DFT results

KAgO2 [Pmmm, #47], -2% biaxial strain in the (001) plane by DFT-PBEsol → volume 15.1 Å³ per atom